formula  space group  functional  remark  result
ilmenite-type CaPbO3  -  r²SCAN  -  volume 14.5 Å³ per atom
triclinic Ba2Y2S5  P-1, #2  r²SCAN  -  density 3.86 g/cm³; energy above competing phases 114 meV/atom; cohesive energy 5.37 eV/atom
monoclinic ReFeNi2  C2/m, #12  r²SCAN  the magnetic order is undecided  magnetic moment 1.04 μB per atom
monoclinic AlVSiBO6  P21/c, #14  r²SCAN+U  -  largest atomic moment 2.26 μB; magnetisation 0.00 T; lead of parallel spins over the best other order -7 meV per magnetic atom